Computed values

1. GaAl3N3Bi (P3m1): r2SCAN+rVV10 DOS within ~0.2 eV of E$_{F}$ 0.142 states/eV per atom
2. TiHf$_{3}$Mo$_{2}$C$_{3}$ (P3m1), same cell size and shape as TiNb$_{3}$Mo$_{2}$C$_{3}$: DFT-r2SCAN average nearest-neighbor distance 2.156 Å, mean distance between the hafnium site and the 3 closest atoms 2.208 Å
3. CrHfWN$_{3}$ (P3m1), same cell size and shape as CrTiWN$_{3}$: DFT-PBEsol DOS within ~0.2 eV of E$_{F}$ 0.411 states/eV per atom
4. CaCdC$_{2}$N$_{4}$ (R$\bar{3}$m), (1,1) superlattice: DFT-PBEsol elastic modulus C$_{33}$ 235.5 GPa, elastic modulus C$_{44}$ 8.89 GPa, ν$_{VRH}$ 0.384, isotropic aggregate V$_{P}$ 5.683 km s⁻¹, transverse sound velocity v$_{t}$ of the polycrystalline aggregate 2.464 km s⁻¹, Debye temperature derived from elastic moduli 346.4 K
5. cubic monocalcium silicate perovskite (Pm$\bar{3}$m), under biaxial strain of +1.5% in the (110) plane: DFT (LDA) calculated direct gap E$_{g}$,dir 4.833 eV
6. HfZr$_{2}$Ti$_{3}$Nb$_{3}$Ga$_{3}$ (Cmm2): DFT-PBEsol DOS within ~0.4 eV of E$_{F}$ 1.044 states/eV per atom, VRH shear modulus G 42.97 GPa, Young's modulus (Voigt–Reuss–Hill average) 116.0 GPa, frequency of the highest optical mode at Γ in the computed cell 243.2 1/cm, mixing energy relative to HfTiNbGa and ZrTiNbGa in the P4mm structure 0.257 meV atom⁻¹, ν$_{VRH}$ 0.350
7. CsCl-type CoFe, under biaxial strain of -1% in the (111) plane: PET-OMat-S (machine-learned potential) (remark: without LO-TO splitting) highest-frequency Γ mode without LO–TO splitting 248 1/cm
8. MgBePH (P3m1): TASK average electron effective mass 0.36 mₑ